LuScF6 (Fm-3m) by r2SCAN -> m*_e along the lightest axis 2.92 mₑ, heaviest principal electron mass 2.92 mₑ, conduction-band density of states effective mass 10.40 mₑ, splitting between the lowest and next conduction bands at the conduction band minimum 0.00 eV, smallest splitting between the lowest and next conduction bands near the conduction band minimum 0.00 eV, lowest hole effective mass in any crystal direction 10.98 mₑ
CsNiO2 (No. 15), element: Ni by PBEsol+U+V (U and V by linear response) -> fundamental gap from Hubbard-corrected PBEsol (PBEsol+U+V) 2.88 eV
NaMn2SbSe (No. 107) by r2SCAN -> formation energy from the elements -0.64 eV per atom
ordered GeSe0.5S0.5 (No. 160) by r²SCAN+rVV10 -> net magnetic moment μ 0.00 μ_B/atom
SrMn2O4 (No. 40) by r2SCAN -> highest magnetic moment on any atom 3.15 Bohr magnetons, μ_0M 0.00 T, lowest energy among non-FM spin configurations, referenced to FM -45 meV per magnetic atom
ZnHfN2 (No. 186) by DD-r²SCANH with spin-orbit coupling -> calculated VBM–CBM gap 3.31 eV
Cs2WSe4 (Fd-3m) by HSE06 -> calculated VBM–CBM gap 2.47 eV
PbCu2F6 (No. 5) by r2SCAN -> formation energy from the elements -2.03 eV per atom
HgMn2Te2 (No. 139) by r²SCAN+rVV10 -> formation energy from the elements -0.40 eV per atom
zinc-blende beryllium monosulfide (No. 216) by the RPA on formation and cohesion (on PBEsol's orbitals) -> E_f (RPA) -1.30 eV per atom, RPA atomization energy per atom 4.24 eV per atom [measured: formation enthalpy -55.8 kcal/mol (298 K), cohesive energy 200 kcal/mol (four-coordinate structure)]
LuCo3B2 (No. 191), no spin by r2SCAN -> formation energy from the elements -0.43 eV per atom
Hf3Ni2IrH3 (C2/c) by r2SCAN -> crystallographic density D_x 13.41 g/cm^3, cohesive energy 5.27 eV per atom, density of states at the Fermi level 0.233 per eV per atom
Ti3Mo2As4 (No. 12) by r2SCAN -> formation energy from the elements -0.67 eV per atom
Li2AgP (No. 194) by HSE06 -> net magnetic moment μ 0.00 μ_B/atom
Cs2AgH3 (No. 14) by r2SCAN -> average volume per atom 26.9 Å^3/atom
Li5SCl3 (No. 156) by HSE06 -> calculated VBM–CBM gap 5.00 eV
Li2AuF6 (No. 136) by r2SCAN -> highest magnetic moment on any atom 0.40 Bohr magnetons, μ_0M 0.00 T, lowest energy among non-FM spin configurations, referenced to FM -28.4 meV per magnetic atom
Ba2PbMnO6 (No. 225) by PBE -> highest magnetic moment on any atom 2.44 Bohr magnetons, μ_0M 0.25 T, abs((N_↑ − N_↓)/(N_↑ + N_↓)) at E_F 100 %, lowest energy among non-FM spin configurations, referenced to FM 12 meV per magnetic atom
Ba3AsI3 (Pmmm) by the RPA on the volume (on PBEsol's orbitals) -> volume in the random-phase approximation 45.48 Å^3/atom
ZnGaO(PO4) (C2/m) by r2SCAN -> crystallographic density D_x 4.32 g/cm^3, formation energy with respect to competing phases 29 meV atom⁻¹, cohesive energy 4.88 eV per atom
CoRh2Pt2 (No. 123) by r2SCAN (remark: the magnetic order is undecided) -> highest magnetic moment on any atom 2.25 Bohr magnetons, μ_0M 0.00 T, abs((N_↑ − N_↓)/(N_↑ + N_↓)) at E_F 0.0 %, lowest energy among non-FM spin configurations, referenced to FM -2 meV per magnetic atom
Ba2PbWO6 (No. 12) by r2SCAN -> net magnetic moment μ 0.00 μ_B/atom
RuNbI6 (No. 22) by r²SCAN+rVV10 (remark: the magnetic order is undecided) -> highest magnetic moment on any atom 0.50 Bohr magnetons, μ_0M 0.06 T, abs((N_↑ − N_↓)/(N_↑ + N_↓)) at E_F 13 %, lowest energy among non-FM spin configurations, referenced to FM 2 meV per magnetic atom
ordered In0.75Ga0.25S (No. 1) by PBE -> crystallographic density D_x 4.21 g/cm^3, formation energy with respect to competing phases 24 meV atom⁻¹, cohesive energy 3.27 eV per atom